{"compound": "H-covered InN(000-1)", "system": "reaction H* + H* → H2(g) (recombinative desorption) at two neighbouring top atoms (N-H and N-H), H on three top atoms in four, 1.30 nm² cell", "method": "r2SCAN+rVV10", "TS distance between the two H atoms that become bonded [Å]": 0.86, "TS bond length of the shorter of the two N–H bonds that are cleaved [Å]": 1.37, "TS bond length of the longer of the two N–H bonds that are cleaved [Å]": 4.20, "ν_i(TS), lower bound [cm⁻¹]": 905}
{"compound": "2H-WS2", "system": "pair made of a C substitutional on S and a C substitutional on S, 2H polytype, at the measured lattice, charge 0, D3h symmetry, local vibrational mode: the 2nd highest of 5, shared by the defect's C and C", "method": "HSE06 hybrid DFT", "harmonic vibrational frequency [cm⁻¹]": 715}
{"compound": "clean Ge(001)-2×1", "system": "band of the antisymmetric P-H stretch of PH2 bonded to Ge (one mode per cell) at the reacting site after the step PH3(g) → PH2* + H* (at the two atoms of one dimer (bare Ge and bare Ge)), 2.6 nm² cell", "method": "r2SCAN+rVV10", "remark": "the product may have lower forms", "mean length of the bonds involved in the stretch [Å]": 1.424, "bond-projected interatomic force constant in Cartesian coordinates [eV/Å²]": 19.5}
{"compound": "aqueous-phase Si–N bond scission by F⁻/NH4⁺ in the SiN_x model cluster Si(NH2)F2-NHSiH3", "system": "3 extra explicit H2O, [preassociated etchant] = 1 M, associative mechanism", "method": "ωB97M-V/SMD//B3LYP-D4", "remark": "this method missed its lab check", "Gibbs free energy of the reactant complex relative to the separated reactants at 25 °C [kJ/mol]": 24.3, "Gibbs free energy at 25 °C of adduct intermediate Int1 referenced to the infinitely separated reactants [kJ/mol]": -9.3, "Gibbs free energy of the second transition state (H transfer) relative to the separated reactants at 25 °C [kJ/mol]": 3.8, "second-intermediate free energy referenced to the free reactants (adduct, 25 °C) [kJ/mol]": -15.6, "Gibbs free energy change from the separate reactants to transition state 3 (forming the Si–O bond and transferring H) at 25 °C [kJ/mol]": 12.0, "relative Gibbs energy of intermediate 3 (adduct, 25 °C, separated reactants = 0) [kJ/mol]": -30.2}
{"compound": "zircon (ZrSiO4)", "system": "Cr substitutional on Zr", "method": "r2SCAN with HSE06 band edges", "remark": "this method missed its lab check on levels", "zero-phonon line (ZPL) for electron capture at q = 0 [eV]": 4.57, "relaxation energy for electron capture in charge state 0 [eV]": 1.31, "mean energy of the phonons coupled to electron capture by a center of charge 0 [meV]": 67, "Huang–Rhys factor (lower bound) for electron capture in the 0 charge state": 19.4, "classical barrier for nonradiative electron capture in the 0 charge state [eV]": 2.03, "full width at half maximum of the emission band at room temperature for electron capture at charge 0 [eV]": 0.75}
{"compound": "clean AlN(10-10)", "system": "W atom (in C6O5W; bonded to 6 C, and to Al of the surface) of reacted W(CO)6 (split into C6O5W (on Al and N) and O (on Al)), surface concentration Γ = 1.08 nm⁻²", "method": "r2SCAN ΔSCF on r2SCAN+rVV10 geometries", "remark": "its lab check passed, but had no case like this; its calibration, in a metal, may not carry over; other products may be lower; less sure for a transition metal in a compound", "W 4f7/2 core-level binding energy (CLBE, from the surface's pre-adsorption vacuum level, aligned to one measured peak) [eV]": 36.67}
{"compound": "monoclinic HfO2", "space_group": "P2_1/c", "system": "Lu substitutional on Hf, charge +1, spin 1, about C1 symmetry, nucleus: Hf with 7 O at 2.05 to 2.19 Å, 3.84 Å from the atom with the most spin", "method": "HSE06 hybrid DFT", "remark": "a lower, rearranged state exists", "integrated spin magnetization in the atom's Voronoi volume [electrons]": -0.018, "s contribution to the site's PAW-sphere spin magnetisation [electrons]": -0.001, "PAW-sphere p spin population of the atom [electrons]": -0.001, "d contribution to the site's PAW-sphere spin magnetisation [electrons]": -0.019}
{"compound": "single adatom of Co on Ru(0001) with one quarter of its top-layer sites taken by Sb", "method": "transition-state theory on r2SCAN+rVV10 with PBEsol's prefactor", "remark": "not checked against measurements; the slab's magnetism may be an artefact; the added element's arrangement is assumed", "site-to-site jump frequency per path along the easiest direction at 25 °C [s⁻¹]": 47, "site-to-site jump frequency per path along the easiest direction at 100 °C [s⁻¹]": 6900, "site-to-site jump frequency per path along the easiest direction at 250 °C [s⁻¹]": 2e+06, "site-to-site jump frequency per path along the easiest direction at 400 °C [s⁻¹]": 4.6e+07}
{"compound": "non-crystalline In–Ga–Zn oxide with [In]:[Ga]:[Zn] = 2:3:1", "system": "O atom (bonded to 2 In and 1 Ga; 2.21 Å from the defect) at interstitial H (charge +1; as a hydroxyl; nearest metals Ga at 2.5 Å, In at 2.6 Å, In at 2.8 Å, In at 2.8 Å and In at 3.1 Å)", "method": "r2SCAN meta-GGA", "remark": "not checked against measurements; a learned potential made the glass; without the cell's charged background, about 0.2 eV higher per unit of positive charge; with the core hole its sign may differ", "initial-state oxygen 1s core-electron binding energy minus its mean value in the film without defects [eV]": -0.04, "change in the atom's initial-state O 1s binding energy on introducing the defect [eV]": 0.02}
{"compound": "4H-SiC(0001), with one OH on each top Si atom", "system": "reaction O-H* + Si2Cl6 → O-Si(SiCl3)Cl2* + HCl (first ligand exchange; SiCl3 = trichlorosilyl), cell area 0.98 nm²", "method": "HSE06-D3(BJ)//r2SCAN+rVV10 with a ωB97M-V cluster correction", "remark": "r2SCAN+rVV10 missed its lab check on barriers; on the hexagonally stacked one of this polytype's two terraces", "activation energy from the adsorbed state [eV]": 1.74, "transition-state energy relative to the separated reactants [eV]": 1.13, "back-reaction barrier from the surface-bound products [eV]": 1.67, "overall barrier E_b (biggest climb from any state to a downstream state, up to and including desorption) [eV]": 1.74}
{"compound": "clean InP(110)", "system": "Cl atom (in Cl2HSi; bonded to Si; one of 2 alike) of reacted SiHCl3 (split into Cl2HSi (on P) and Cl (on In)), surface concentration Γ = 0.68 nm⁻²", "method": "HSE06 ΔSCF on r2SCAN+rVV10 geometries", "remark": "not checked against measurements; other products may be lower", "chemical shift ΔE_b of the chlorine 2p3/2 binding energy relative to chlorine bonded to silicon in SiHCl3 vapour [eV]": -1.60}
{"compound": "cubic AlSb", "space_group": "F-43m", "system": "Pd substitutional on Al", "method": "r2SCAN+rVV10", "nearest-neighbor Pd-Sb distance (charge state 0) [Å]": 2.60, "distance of the Pd atom from the lattice site, charge 0 [Å]": 0.10, "nearest-neighbor Pd-Sb distance (charge state -2) [Å]": 2.58, "distance of the Pd atom from the lattice site, charge -2 [Å]": 0.02, "nearest-neighbor Pd-Sb distance (charge state -3) [Å]": 2.55, "distance of the Pd atom from the lattice site, charge -3 [Å]": 0.04}
{"compound": "single Ag impurity in organosilicate low-k glass (SiCOH) with one methyl group for each three Si", "system": "in charge state 0, mean value across supercells", "method": "r2SCAN meta-GGA", "remark": "the glass is a bond-switching model", "atoms-in-molecules charge of Ag in the pre-migration state [e]": 0.08, "M_tot at the migration IS [μ_B]": 1, "NN distance of Ag (initial state, IS, of the migration path) [Å]": 2.88, "lattice strain energy of the amorphous network before the migration jump [eV]": 0.01}
{"compound": "amorphous In-Ga-Zn oxide (In:Ga:Zn = 2:1:3)", "system": "O atom (neighbours Zn at 1.98 Å (which has 4 O), Ga at 2.00 Å (5 O), Zn at 2.05 Å (4 O), In at 2.28 Å (6 O)), defect-free, quenched sample 6, 1 eV broadening, energy scale calibrated to ZnO's measured peak", "method": "r2SCAN with a full core hole", "remark": "not checked against measurements; a learned potential made the glass", "maximum cross-section σ_max of the 1st of 3 O K-edge absorption peaks [Mb]": 1.18, "absolute height of the 2nd of 3 peaks in the oxygen K-edge absorption spectrum [Mb]": 1.24, "O K-edge absorption cross section at the 3rd of 3 peaks [Mb]": 0.50}
{"compound": "gas-phase dissociative ionization e⁻ + SeMePh → SeMe⁺ + Ph + 2 e⁻", "method": "r2SCAN-D4//ωB97X-D3(BJ)", "remark": "not checked against measurements", "reaction threshold energy from thermochemistry at 0 K [eV]": 11.79}
{"compound": "C2H5-covered Al-terminated Ni2Al3(10-11)", "system": "supercell area of 1.21 nm²", "method": "optB88-vdW//rev-vdW-DF2", "remark": "not checked against measurements", "mean formation energy per adsorbate at 6.6 per nm², against CH4(g) and H2(g) [eV]": 0.82, "mean formation energy per adsorbate at 8.3 per nm², against CH4(g) and H2(g) [eV]": 1.06}
{"compound": "cubic C", "space_group": "Fd-3m", "system": "pair made of a Mg substitutional and a Sn substitutional, charge +2, spin 1, about C3v symmetry, nucleus: C with 4 C at 1.50 to 1.55 Å, 1.5 Å from the atom with the most spin, mean of 3 alike", "method": "HSE06 hybrid DFT", "remark": "probably depends on the cell's size", "isotropic HFCC for ¹³C [MHz]": -4.66, "dipolar ¹³C hyperfine coupling constant T (A∥ = a_iso + 2T) [MHz]": 0.72, "integrated spin magnetization in the atom's Voronoi volume [electrons]": 0.003, "s contribution to the site's PAW-sphere spin magnetisation [electrons]": -0.001}
{"compound": "orthorhombic Si2CN4", "space_group": "Aea2", "system": "Pb substitutional on C", "method": "r2SCAN with HSE06 band edges", "remark": "such peaks were too low in GaN", "luminescence band maximum for radiative capture of an electron by the defect with charge 0 [eV]": 1.45}
{"compound": "SiO2(101) (α-cristobalite, 4.9 single silanols/nm²)", "system": "band of the O-H stretch of hydrogen-bonded OH bonded to Si and Ta (one mode per cell) at the reacting site before the step Ta-O-H* + HfCl4 → Ta-O-HfCl3* + HCl (earlier: TaCl5 binds at O-H and loses Cl as HCl, then H2O replaces the grafted group's Cl with OH, releasing HCl (four times)), 1.6 nm² surface cell", "method": "r2SCAN+rVV10", "remark": "such values missed their lab check in r2SCAN+rVV10; rough for a hydrogen-bonded group", "anharmonic vibrational frequency in the Morse approximation [cm⁻¹]": 3460}
{"compound": "Si-site Ru substitution at the coincidence interface joining tetragonal MoSi2(110) to Si-terminated 3C-SiC(111)", "system": "one impurity atom per 0.71 nm², near-coincidence match of 4:9 surface cells, in-plane rotation 0.1°, misfit accommodated by straining SiC -2% and -2.3%", "method": "RPBE", "remark": "not checked against measurements; an idealized interface, with no sites tried inside the SiC", "energy of the solute at its most stable segregation site minus that on a substitutional site in bulk MoSi2 [eV]": -2.87}
{"compound": "H interstitial near the Si(111) interface with SiO2", "system": "on the a-SiO2 side, 3.4 Å from interface 1, bonds: 1 O at charge +1, 1 Si at charge -1", "method": "r2SCAN meta-GGA", "remark": "one site in one model; shallow levels aren't counted", "q for all E_F within the Si band gap [e]": 1}
{"compound": "amorphous indium zinc oxide with an atomic In:Zn ratio of 1:2", "system": "O atom (bonded to 2 In and 2 Zn at 1.92 to 2.21 Å), quenched structure 7, no defects", "method": "r2SCAN meta-GGA", "remark": "such values missed their lab check; a learned potential made the glass", "NQCC C_Q for ¹⁷O [MHz]": -1.31, "η_Q": 0.54}
{"compound": "zinc-blende GaSb", "space_group": "F-43m", "system": "vanadium (V, which isn't a vacancy) on Ga's site, net spin 2 μB at charge 0 and 3 μB at charge -1", "method": "HISS + one-dimensional multiphonon theory with HSE06 coupling", "remark": "other routes probably dominate; such values missed their lab check badly, and real capture can be far faster", "direct non-radiative multiphonon capture cross-section for holes at room temperature, defect initially in charge state -1 [cm²]": 7.3e-16}
{"compound": "near-interface oxygen vacancy in a-Y2O3/a-SiO2", "system": "3-coordinated site (all Y) in amorphous Y2O3, 5.3 Å away from interface 1", "method": "HSE06 hybrid DFT", "remark": "one site in one model; shallow levels aren't counted; a lower structure may be missing", "lowest-formation-energy charge state with the Fermi level at the valence band edge of amorphous Y2O3 [e]": 2, "stable charge state at the CBM of amorphous Y2O3 [e]": 0.00}